Computed values

Formula; Space group; System; Functional; Remark; Result
rutile GeO2; P4_2/mnm, tetragonal; pair made of a Si-for-Ge substitution and an Al-for-Ge substitution, charge 0, spin 1/2, about Cs symmetry, nucleus: O with 3 Ge at 1.89 to 1.90 Å, 2.7 Å from the atom with the most spin, mean of 2 alike; r2SCAN on HSE06 geometries; -; "quadrupole coupling eQVzz/h of ¹⁷O 7.32 MHz; net spin on the atom (in its Voronoi cell) 0.025 electrons"
monoclinic HfO2; -; pair made of a W-for-Hf substitution and a Sn-for-Hf substitution, charge +1, spin 1/2, about C1 symmetry, nucleus: O with 1 W at 1.93 Å and 2 Hf at 2.17 Å, 1.93 Å from the atom with the most spin; DFT-HSE06; the sign means little, as η is near 1; "quadrupole coupling eQVzz/h of ¹⁷O 2.52 MHz; field-gradient asymmetry η 0.98"
α-Al2O3; -; Mn-for-Al substitution, charge +1, spin 3/2, about C3 symmetry, nucleus: O with 1 Mn at 1.87 Å and 3 Al at 1.88 to 2.02 Å, 1.87 Å from the atom with the most spin, mean of 3 alike; r2SCAN on HSE06 geometries; -; "quadrupole coupling eQVzz/h of ¹⁷O -3.84 MHz; net spin on the atom (in its Voronoi cell) 0.044 electrons"
rutile SnO2; P4_2/mnm, tetragonal; pair made of a Sb-for-Sn substitution and an Al-for-Sn substitution, charge +1, spin 1/2, about C1 symmetry, nucleus: O with 1 Al at 2.12 Å and 2 Sn at 2.22 Å, with the most spin; r2SCAN on HSE06 geometries; -; "quadrupole coupling eQVzz/h of ¹⁷O -9.03 MHz; net spin on the atom (in its Voronoi cell) 0.707 electrons"
monoclinic ZrO2; P21/c; Ni on Zr's site, charge -1, spin 1/2, about C1 symmetry, nucleus: O with 2 Zr at 2.01 to 2.09 Å and 1 Ni at 2.18 Å, 2.18 Å from the atom with the most spin; r2SCAN on HSE06 geometries; -; "quadrupole coupling eQVzz/h of ¹⁷O -2.33 MHz; net spin on the atom (in its Voronoi cell) 0.079 electrons"
bixbyite In2O3; Ia-3; Al on In's site next to Mo on In's site, charge +2, spin 1/2, on the In site with 6 O at a mean 2.18 Å and the In site with 6 O at a mean 2.19 Å, about C1 symmetry, nucleus: O with 1 Mo at 1.94 Å and 3 In at 2.23 to 2.35 Å, 1.94 Å from the atom with the most spin; r2SCAN on HSE06 geometries; -; "quadrupole coupling eQVzz/h of ¹⁷O 1.83 MHz; net spin on the atom (in its Voronoi cell) 0.054 electrons"
periclase (MgO); -; pair made of a N-for-O substitution and a N-for-O substitution, charge +1, spin 1/2, about D2h symmetry, nucleus: O with 6 Mg at 2.05 to 2.19 Å, 2.78 Å from the atom with the most spin, mean of 4 alike; PBEsol on HSE06 geometries; "this charge is never the stable one; the sign means little, as η is near 1"; quadrupole coupling eQVzz/h of ¹⁷O 1.16 MHz
tetragonal TiSrO3; -; Cr-for-Ti substitution, charge 0, spin 1, about C1 symmetry, nucleus: O with 1 Ti at 1.89 Å, 1 Cr at 1.97 Å and 2 Sr at 2.69 to 2.70 Å, 1.97 Å from the atom with the most spin; r2SCAN on HSE06 geometries; some of the distortion may be the host's own; "quadrupole coupling eQVzz/h of ¹⁷O -2.53 MHz; net spin on the atom (in its Voronoi cell) 0.032 electrons"
HfZrO4; Pc; Ga on Hf's site next to a vacancy of O, polar orthorhombic phase, Hf and Zr in alternate (001) planes, charge +2, spin 1/2, on the O site with 2 Hf and 1 Zr at a mean 2.11 Å, about C1 symmetry, nucleus: O with 1 Ga at 1.93 Å and 2 Zr at 2.12 to 2.25 Å, 2.64 Å from the atom with the most spin; r2SCAN on HSE06 geometries; -; "quadrupole coupling eQVzz/h of ¹⁷O -2.78 MHz; net spin on the atom (in its Voronoi cell) 0.051 electrons"
cubic Y2O3; Ia-3; F on O's site next to F on O's site, charge +1, spin 1/2, about C1 symmetry, nucleus: O with 4 Y at 2.21 to 2.30 Å, 4.66 Å from the atom with the most spin; r2SCAN on HSE06 geometries; "this charge is never the stable one; the sign means little, as η is near 1"; quadrupole coupling eQVzz/h of ¹⁷O 1.10 MHz
zircon-type HfSiO4; -; Mn-for-Hf substitution, charge 0, spin 3/2, about C2v symmetry, nucleus: O with 1 Si at 1.60 Å and 1 Hf at 2.00 Å, 2.81 Å from the atom with the most spin, mean of 2 alike; r2SCAN on HSE06 geometries; -; "quadrupole coupling eQVzz/h of ¹⁷O -3.28 MHz; net spin on the atom (in its Voronoi cell) 0.016 electrons"
β-Ga2O3; -; pair made of a Sn-for-Ga substitution and a Fe-for-Ga substitution, charge +1, spin 5/2, on the Ga site with 6 O at a mean 2.00 Å and the Ga site with 6 O at a mean 2.00 Å, about C1 symmetry, nucleus: O with 3 Ga at 1.87 to 2.08 Å and 1 Fe at 2.12 Å, 2.12 Å from the atom with the most spin; r2SCAN on HSE06 geometries; -; "quadrupole coupling eQVzz/h of ¹⁷O -2.40 MHz; net spin on the atom (in its Voronoi cell) 0.082 electrons"